Simulation summary

* GaLa2Ni2 in C2/c: r2SCAN stiffness matrix element C44 27.8 GPa, stiffness matrix element C55 32.1 GPa, stiffness matrix element C66 29.3 GPa, stiffness matrix element C15 -3.5 GPa, stiffness matrix element C25 7.5 GPa, stiffness matrix element C35 -1.4 GPa
* BaO3Sn2 in Cmcm: r2SCAN G 19.9 GPa, elastic modulus 52.1 GPa, Poisson's coefficient ν 0.31, density ρ 5.62 g/cm³, B 44.8 GPa, universal anisotropy factor AU 2.0
* LaNi10Sc in Pmmm: r2SCAN D(EF) 0.72 per eV per atom
* Sr3CaAl8 in P3m1: r2SCAN Al–Al nearest-neighbor distance 2.87 angstrom, closest Ca–Al contact distance 3.36 angstrom, closest Sr–Al contact distance 3.37 angstrom
* Fe3Ga4 in C2/m: r2SCAN mean atoms-in-molecules (AIM) basin volume for Fe 12.3 Å^3, mean atoms-in-molecules (AIM) basin volume for Ga 14.7 Å^3
* TaV2PtN in P4/mmm: r2SCAN logarithmic volume derivative of the magnetic moment 1.58, B 240 GPa
* Ac5RbTe8 in I-4: r²SCAN+rVV10 average Bader charge of Rb 0.74 e, average Bader charge of Ac 1.90 e, average Bader charge of Te -1.28 e
* GaLa2Pt3Sn4 in P-4m2: r2SCAN bandgap calculated with spin–orbit coupling (SOC) 0.00 eV